When InAlO3 (space group P63/mmc) is calculated with GGA-PBEsol, the volume per atom is 10.9 Å3/atom.
When HfGeSiN4 (space group Cm) (-1.2% biaxial strain in the (001) plane) is calculated with GGA-PBE, the lattice parameter a is 9.886 angstrom, the unit-cell edge length b is 6.020 angstrom, the c lattice constant is 6.190 angstrom, the density is 7.088 g/cc, the mean nearest-neighbor separation is 1.839 angstrom and the min. Hf–1NN distance is 2.024 angstrom.
We ran TPSS on HfWO$_5$ (space group No. 31) (4 GPa) and found that its conduction-band effective mass is 0.68 m0.
When Mo$_2$O$_5$ (space group No. 65) is calculated with LDA, the Hill shear modulus is 85.99 GPa, the aggregate Young's modulus Y (VRH) is 231.2 GPa, the maximum zone-centre vibrational frequency of the computational cell is 785.4 1/cm and the isotropic Poisson ratio (VRH) is 0.344.